Calculated properties

a-InGaZnO4 cooled at a rate of 270 × 10¹² K/s, Zn atom (bonded to 5 O; to 6 O without the defect; 3.58 Å from the defect) at an O vacancy (charge +2; the missing O was bonded to 3 In and 1 Zn; nearest metals In at 1.8 Å, Zn at 2.2 Å, In at 2.4 Å, In at 2.6 Å and Zn at 3.3 Å) by r2SCAN (remark: not checked against measurements; a learned potential made the glass; includes a lasting rearrangement of the glass; without the cell's charged background, about 0.2 eV higher per unit of positive charge; with the core hole its sign may differ) → initial-state ΔBE(Zn 1s) vs. the Zn mean in the defect-free film 0.14 eV, ΔE_B(Zn 1s, initial state) with respect to the same site in the defect-free cell 0.32 eV